With PBE, we obtain for neutral Li_{i} in CdZnW2O8 in P2 (24-atom simulation cell) (remark: doubtful) a net magnetic moment of the simulation cell (spin only) of 0.479 Bohr magnetons and a largest on-site spin moment of 0.129 Bohr magnetons.

With PBE, we obtain for Bi_{Te} in W2Se3Te in P3m1 (substitution level 1/4) (remark: doubtful: the moment doesn't fit the electron count, so bands are partly filled on this k-mesh) a net magnetic moment of the simulation cell (spin only) of 0.723 Bohr magnetons and a largest on-site spin moment of 0.132 Bohr magnetons.

Calculations on Nb_{W} in TiWO5 in Cc (substitution level 1/4) with PBEsol yield a net magnetic moment of the simulation cell (spin only) of 0.995 Bohr magnetons and a largest on-site spin moment of 0.189 Bohr magnetons.

With PBE+D3, we obtain for neutral P_{i} in AgPS3 in C2/m (30-atom simulation cell) a net magnetic moment of the simulation cell (spin only) of 1 Bohr magnetons and a largest on-site spin moment of 0.347 Bohr magnetons.

Calculations on Cr_{Mo} in Mo3InSe3 in P63/m (substitution level 1/12) with PBE (remark: doubtful) yield a net magnetic moment of the simulation cell (spin only) of 0.113 Bohr magnetons and a largest on-site spin moment of 0.181 Bohr magnetons.

With PBE, we obtain for Nb_{Ti} in baddeleyite TiO2 (12.5% Nb-doped) (remark: doubtful: the moment doesn't fit the electron count, so bands are partly filled on this k-mesh) a net magnetic moment of the simulation cell (spin only) of 0.681 Bohr magnetons and a largest on-site spin moment of 0.094 Bohr magnetons.

Calculations on neutral V_{C} in 2H-SiC in P63mc (36-atom simulation cell) with PBE (remark: doubtful) yield a net magnetic moment of the simulation cell (spin only) of 2 Bohr magnetons.

With PBE+D3(BJ), we obtain for Co_{In} in InGaS2 in P63mc (substitution level 1/8) a net magnetic moment of the simulation cell (spin only) of 2.001 Bohr magnetons and a largest on-site spin moment of 1.686 Bohr magnetons.

Calculations on neutral V_{F} (site 1 of 3) in Mg3FeF8 in Cmmm (24-atom simulation cell) with PBE yield a net magnetic moment of the simulation cell (spin only) of 7 Bohr magnetons and a largest on-site spin moment of 3.827 Bohr magnetons.

With PBE, we obtain for neutral H_{i} in YTaO4 in P21 (24-atom simulation cell) (remark: doubtful: the moment doesn't fit the electron count, so bands are partly filled on this k-mesh) a net magnetic moment of the simulation cell (spin only) of 0.777 Bohr magnetons and a largest on-site spin moment of 0.190 Bohr magnetons.

With AM05, we obtain for a neutral Ba vacancy (site 1 of 3) in Ba5SrO6 in C2/m (24-atom cell) a net magnetic moment of the simulation cell (spin only) of 2 Bohr magnetons and a largest on-site spin moment of 0.251 Bohr magnetons.

Calculations on Cr_{Mn} (site 3 of 3) in Cd2Mn3Te5 in Cm (substitution level 1/9) with WC (remark: not the ground state) yield a net magnetic moment of the simulation cell (spin only) of 44 Bohr magnetons and a largest on-site spin moment of 4.725 Bohr magnetons.

With r²SCAN, we obtain for Sb_{Sn} in Cs2SnBrI5 in I4mm (substitution level 1/4) (remark: doubtful: the moment doesn't fit the electron count, so bands are partly filled on this k-mesh) a net magnetic moment of the simulation cell (spin only) of 0.750 Bohr magnetons and a largest on-site spin moment of 0.094 Bohr magnetons.

Calculations on neutral V_{Sb} (site 2 of 6) in GaAl5Sb6 in Cm (36-atom simulation cell) with PBEsol (remark: doubtful) yield a net magnetic moment of the simulation cell (spin only) of 0.245 Bohr magnetons and a largest on-site spin moment of 0.020 Bohr magnetons.

Calculations on neutral V_{Zn} (site 3 of 5) in Cd2Zn5O7 in R3m (42-atom simulation cell) with PBE yield a net magnetic moment of the simulation cell (spin only) of 1.917 Bohr magnetons and a largest on-site spin moment of 0.310 Bohr magnetons.

Calculations on N substituting for O (next to 6 Mg) in Mg6CdZnO8 in P4/mmm (1 in 16) with PBEsol (remark: doubtful: the moment doesn't fit the electron count, so bands are partly filled on this k-mesh) yield a net magnetic moment of the simulation cell (spin only) of 0.777 Bohr magnetons and a largest on-site spin moment of 0.251 Bohr magnetons.

With HSE06, we obtain for a neutral F interstitial in zinc-blende SiGe in F-43m (32-atom cell) (remark: doubtful) a net magnetic moment of the simulation cell (spin only) of 0.496 Bohr magnetons and a largest on-site spin moment of 0.075 Bohr magnetons.

With LAK, we obtain for neutral V_{Si} (site 3 of 4) in SnSi4C5 in P3m1 (30-atom simulation cell) (remark: doubtful: the moment doesn't fit the electron count, so bands are partly filled on this k-mesh) a net magnetic moment of the simulation cell (spin only) of 2.642 Bohr magnetons and a largest on-site spin moment of 0.417 Bohr magnetons.

With r2SCAN+D3(BJ)-ATM, we obtain for neutral V_{Hf} in t-HfO2 (48-atom simulation cell) a net magnetic moment of the simulation cell (spin only) of 4 Bohr magnetons and a largest on-site spin moment of 0.660 Bohr magnetons.

Calculations on Ta_{Sn} in HfSnO4 in P-4m2 (substitution level 1/4) with PBE (remark: doubtful) yield a net magnetic moment of the simulation cell (spin only) of 0.003 Bohr magnetons and a largest on-site spin moment of 0.002 Bohr magnetons.

Calculations on a neutral Ti vacancy in Ba4Ti2PtO10 in Cmce (34-atom cell) with r2SCAN+rVV10 yield a net magnetic moment of the simulation cell (spin only) of 4 Bohr magnetons and a largest on-site spin moment of 0.799 Bohr magnetons.

With LDA, we obtain for a neutral Sb-on-In antisite (next to 1 As and 3 Sb) in In2AsSb in P3m1 (36-atom cell) (remark: doubtful) a net magnetic moment of the simulation cell (spin only) of 0.232 Bohr magnetons and a largest on-site spin moment of 0.064 Bohr magnetons.

With PBE, we obtain for neutral V_{N} (site 4 of 6) in InAlN2 in P3m1 (36-atom simulation cell) a net magnetic moment of the simulation cell (spin only) of 1 Bohr magnetons and a largest on-site spin moment of 0.134 Bohr magnetons.

Calculations on a neutral Mn-on-Li antisite in Li2MnF4 in Cmmm (28-atom cell) with PBE yield a net magnetic moment of the simulation cell (spin only) of 24 Bohr magnetons and a largest on-site spin moment of 4.917 Bohr magnetons.